DFT results

ordered PbSe$_{0.5}$Te$_{0.5}$ (space group Cm)
functional: PET-MAD-S 1.6 (machine-learned potential)
V/N: 32.4 Å^3/atom